Simulation summary

Crystal  Space group  System  Functional  Remark  Result
NbRh₃  Pm3̄m, no. 221  (110)-plane biaxial strain: +1.5%  DFT (r2SCAN)  -  density 11.30 g/cm³; mean distance to the nearest neighbour 2.711 Å; shortest distance from Rh to its first shell of neighbours 2.711 Å; longest distance from Rh to its first shell of neighbours 2.775 Å; strain normal to the (110) plane -0.856 %
PtAl₇  P2/m, no. 10  -  DFT (r2SCAN)  -  density of states within about 0.2 eV of the Fermi level 0.344 states/eV per atom
cubic BAs  F4̄3m, no. 216  -1.5% uniaxial deformation along [001]  DFT-LDA  -  energy relative to the unstrained cell 2.482 meV/atom; uniaxial stress, positive in tension -3.839 GPa
Co₂Zn₂Si  P3̄m1, no. 164  -  hybrid DFT (HSE06)  -  density of states within about 0.2 eV of the Fermi level 0.355 states/eV per atom; shear modulus (Hill average) 61.48 GPa; Young's modulus (Hill average) 162.8 GPa; elastic constant C11 255.8 GPa; elastic constant C12 151.8 GPa; elastic constant C13 82.56 GPa
MgSiP₂O₈  C2/m, no. 12  -  DFT (r2SCAN)  -  volume 10.0 Å³/atom
Ca₂La₄Pb₂ON  I4/mmm, no. 139  constrained to the Ca₂La₄Sn₂ON lattice  DFT (PBEsol)  without LO-TO splitting  highest zone-center phonon frequency 356 cm-1
RuRh₂Pt  I4̄m2, no. 119  -  SevenNet-0 (machine-learned potential)  without LO-TO splitting  highest zone-center phonon frequency 161 cm-1
TaNbMn  Imma  -  rev-vdW-DF2+SOC  -  density of states within about 0.2 eV of the Fermi level 0.931 states/eV per atom; largest spin moment on one atom 1.096 μB; largest orbital moment on one atom, in size 0.032 μB
AlB₂N₃  Cmc2₁, no. 36  +3% biaxial strain parallel to (001), zero out-of-plane strain  TASK  -  calculated smallest direct gap 5.577 eV
CaHgO₂  P6₃/mmc, no. 194  -  DFT (r2SCAN)  -  formation energy -1.92 eV/atom
Ga₄B₃P₇  R3m, no. 160  -  DFT (PBEsol)  -  lowest optical phonon at the zone centre (negative if imaginary) 55.19 cm⁻¹; mean lattice thermal conductivity at 300 K 32.90 W/(m K); lattice thermal conductivity across the c axis at 300 K 35.73 W/(m K); lattice thermal conductivity along the c axis at 300 K 27.22 W/(m K); mean lattice thermal conductivity at 300 K with a single isotope of each element 34.95 W/(m K)
SrAuSn₃  I4mm, no. 107  -  HISS+SOC  -  density of states within about 0.2 eV of the Fermi level 0.223 states/eV per atom
NaCdPO₄  I4̄, no. 82  -  DFT (r2SCAN)  -  mean electron effective mass 0.53 m_e
PbSnSSe  C2/m, no. 12  -  SevenNet-0 (machine-learned potential)  -  lowest optical phonon at the zone centre (negative if imaginary) -65.77 cm⁻¹
Pb₄CdS₃Se₂  I4mm, no. 107  (110)-plane biaxial strain: +2.25%  hybrid DFT (HSE06)  -  calculated smallest direct gap 1.243 eV; energy relative to the unstrained cell 8.252 meV/atom; mean in-plane stress, positive in tension 1.982 GPa
Ga3Al4P6As  R3m  -  DFT (r2SCAN)  -  calculated smallest direct gap 1.939 eV